r²SCAN run on CGa3GeN3 (Pm, #6), pressurized to 1.5 GPa finished: calculated smallest valence-to-conduction band gap at the same k-point = 2.508 eV
r²SCAN run on ZrTaRu2 (P4/mmm) finished: ΔHf = -0.53 eV atom⁻¹
WC run on HfPTi (P-62m, #189) finished: electronic DOS in a window of about ±0.2 eV centered on the Fermi energy = 0.902 states/eV per atom
GGA-PBEsol run on AlCoGe (P4/nmm, #129) (remark: without LO-TO splitting) finished: highest phonon wavenumber at q = 0 (without LO–TO splitting) = 361 1/cm
PBEsol+DMFT run on Mn3ZnS2Te2 (Pm) finished: largest screened d-shell local moment in the paramagnetic phase = 4.825 μB, max. instantaneous d moment = 4.843 μB
r²SCAN run on In2Ti5W (I4/mmm, #139) finished: intrinsic resistivity at 300 K = 91.2 uOhm cm
HSE run on CuFSeSr (P4/nmm, #129), +1% uniaxial deformation along [110] finished: lowest optical-branch frequency at the BZ center (negative for an imaginary mode) = 59.83 1/cm
GGA-PBEsol run on CdLaMgSc (F-43m, #216), +1% uniaxial deformation along [100] (remark: without LO-TO splitting) finished: highest phonon wavenumber at q = 0 (without LO–TO splitting) = 215 1/cm
HSE run on CuLiMgS4Sn (I-4, #82), +3% (001) biaxial strain, out-of-plane dimension fixed finished: calculated bandgap = 2.10 eV
MACE-MPA-0 (machine-learned potential) run on Al3As4In3P2 (P3m1, #156) finished: stiffness matrix element C44 = 23.18 GPa, Poisson's ratio νH in the Hill approximation = 0.321, estimated Vickers hardness (empirical correlation) = 4.184 GPa, polycrystalline longitudinal sound velocity = 4.936 km s⁻¹, S-wave velocity of the polycrystalline material = 2.535 km s⁻¹, ΘD (elastic) = 288.1 K
r²SCAN run on BaO6Se2Sr (R-3, #148) finished: calculated bandgap = 4.72 eV
r²SCAN run on BiIr2SbZr2 (P-4m2, #115) (remark: without LO-TO splitting) finished: highest phonon wavenumber at q = 0 (without LO–TO splitting) = 226 1/cm
WC run on FeNiRe (P3m1, #156) (remark: not the ground state) finished: electronic DOS in a window of about ±0.2 eV centered on the Fermi energy = 1.428 states/eV per atom, mean magnitude of the group velocity on the Fermi surface = 2.711 10⁵ m/s, degree of spin polarisation around EF = -24.06 %, maximum spin magnetic moment on a single atom = 1.850 μB
GGA-PBEsol run on wurtzite BeO (P63mc), -0.75% uniaxial strain along [0001] finished: E(ε) − E(0) = 0.599 meV per atom, applied uniaxial stress (σ > 0 for tension) = -3.368 GPa
r²SCAN run on CHfNTa (Pmma, #51) finished: intrinsic resistivity at 300 K = 32.7 uOhm cm
HSE run on baddeleyite-type NOTa finished: calculated bandgap = 3.07 eV [measured: band gap 2.5 eV]
PET-OMat-S (machine-learned potential) run on Pb2SSe2Zn (P-3m1, #164) finished: ΔHf = -0.49 eV atom⁻¹
G0W0+BSE run on Sr2CdB2O6 (C2/m) finished: real part of the complex refractive index at 589 nm with excitonic effects = 1.829
vdW-DF-cx+U run on CuNb2OS5 (P1, #1) finished: calculated bandgap = 0.00 eV
PET-OMat-S (machine-learned potential) run on NbO (Pm-3m), +0.5% uniaxial strain along [111] finished: E(ε) − E(0) = 0.275 meV per atom, applied uniaxial stress (σ > 0 for tension) = 1.322 GPa
r²SCAN run on Na2ZnGeSeS3 (Cm) finished: volume per atom = 22.1 Å^3/atom
PBEsol+DMFT run on HfS4Ti (Pmn2_1, #31) finished: largest screened d-shell local moment in the paramagnetic phase = 0.023 μB, max. instantaneous d moment = 1.461 μB
HSE run on CuGe2Mg4Pt (P-6m2, #187) finished: lowest optical-branch frequency at the BZ center (negative for an imaginary mode) = 49.99 1/cm
PET-OMat-S (machine-learned potential) run on CaMg2Ag2 (I4/mmm), -1% biaxial strain in the (100) plane (remark: without LO-TO splitting) finished: highest phonon wavenumber at q = 0 (without LO–TO splitting) = 259 1/cm